Computed values

| Crystal | Space group | Method | Remark | Mixing energy relative to LaSe$_2$ and LaS$_2$ in the Immm structure [meV/atom] |
|---|---|---|---|---|
| ordered LaSe$_{0.5}$S$_{1.5}$ | Imm2 | hybrid DFT (HSE06) | - | -12.68 |
| LaSeS | Cm | sX-LDA | doubtful: it includes the strain energy of another functional's geometry | 16.22 |